Calculated properties

SevenNet-l3i5 (machine-learned potential) gives Ti3Pt2NiSi3 (space group Cm) a volume of 16.1 Å³/atom.

PBEsol+U gives tetragonal CdZn$_3$Se$_4$ (space group P$\bar{4}$m2, no. 115) a volume of 23.8 Å³/atom.

MACE-MPA-0 (machine-learned potential) predicts that GeSnO3 (space group R3m) has a formation energy of -1.49 eV/atom.

DFT (PBEsol) predicts that trigonal La$_2$Au$_6$Al (space group P$\bar{3}$m1, no. 164) has an elastic constant C44 of 32.66 GPa, a Poisson's ratio (Hill average) of 0.397, a longitudinal speed of sound in a polycrystal of 3.252 km/s, a transverse speed of sound in a polycrystal of 1.347 km/s and an elastic Debye temperature of 164.6 K.

r²SCAN+D3(BJ) gives HgInTeI (space group P3m1) an electron effective mass of 0.14 m_e.

DFT (r2SCAN) predicts that hexagonal Ti$_6$Ge$_2$Si (space group P$\bar{6}$2m, no. 189) has a volume of 16.0 Å³/atom.

vdW-DF-cx gives hexagonal La$_2$PdSb$_2$ (space group P6$_3$/mmc, no. 194) (at a pressure of 1.5 GPa) a volume of 28.1 Å³/atom.

HSEsol gives hexagonal xenon (Xe) (space group P6$_3$/mmc, no. 194) (at a pressure of 1.5 GPa) an electron effective mass of 0.34 m_e.

GAM predicts that CsNa2OCl (space group P4/mbm) (remark: doubtful) has a hole mass (harmonic mean over directions) of 1.319 m_e.

DFT (r2SCAN) predicts that monoclinic Mg$_3$Y$_2$LuN$_3$O$_3$ (space group C2/m, no. 12) has a calculated smallest direct gap of 1.464 eV.

hybrid DFT (HSE06) predicts that tetragonal CrRhPtPd (space group P4mm, no. 99) has a formation energy of -0.25 eV/atom.

DFT (PBEsol) gives cubic SrSiCl$_6$ (space group Fm$\bar{3}$m, no. 225) (cell parameters taken from BaSiCl$_6$) (remark: doubtful) a hole mass (harmonic mean over directions) of 2.518 m_e.

sX-LDA predicts that W3S2Se4 (space group P3m1) (+1.5% uniaxial strain along [11-20], other dimensions held) has a calculated band gap of 0.88 eV.

MACE-MPA-0 (machine-learned potential) gives Pb5SnTe6 (space group C2/m) (remark: without LO-TO splitting) a highest zone-center phonon of 101 cm-1.

DFT (r2SCAN) predicts that rhombohedral Ba$_4$ZrTaRu$_2$O$_{12}$ (space group R$\bar{3}$m, no. 166) (+1% biaxial strain parallel to (0001), zero out-of-plane strain) has a mean distance to the nearest neighbour of 2.186 Å, a shortest distance from Ta to its first shell of neighbours of 2.014 Å and a longest distance from Ta to its first shell of neighbours of 2.014 Å.

r²SCAN50 gives 3R-MoS2 (space group R3m) (+4.5% shear strain between [1-100] and [0001]) a calculated band gap of 3.62 eV.